Computed values

Within DFT (PBEsol), monoclinic AlYSc4N6 (C2) (remark: doubtful: it includes the strain energy of another functional's geometry) is found to have a formation energy of -1.8 eV per atom.
Within DFT (PBE), Pb6S5Se (P-6m2) (remark: doubtful: it includes the strain energy of another functional's geometry) is found to have a formation energy of -0.5 eV per atom.
monoclinic PtSn2HfSe8 (C2/m) was studied in DFT (PBEsol), where its formation energy equals -0.6 eV per atom.
Within DFT (PBE), rhombohedral MnCaLi3N3 (R-3) is found to have a formation energy of -0.7 eV per atom.